MgZr2In [I4/mmm], (100) surface, 4.4 Å film by DFT-PBEsol => DOS near EF (about ±0.2 eV) 1.722 states/eV per atom
CuNiSr2, (10-10) thin film, about 7 Å thick (on the ordered crystal's own axes), with Co for the outermost Cu by DFT-PBEsol (remark: doubtful) => DOS near EF (about ±0.2 eV) 1.004 states/eV per atom, spin polarization near the Fermi level -31.91 %
Ta10Nb [C2/m], (001) surface, 21.3 Å film by DFT-PBEsol => DOS near EF (about ±0.2 eV) 1.217 states/eV per atom
orthorhombic AlTi2HfN [Cmcm, orthorhombic] by TM => DOS near EF (about ±0.2 eV) 0.504 states/eV per atom